formula  space group  system  method  electronic DOS in a window of about ±0.2 eV centered on the Fermi energy [states/eV per atom]  average vF [10⁵ m/s]
tetragonal VIr₂Zn  P4/mmm  (001) in-plane biaxial strain of +1%  vdW-DF-C09  0.767  4.793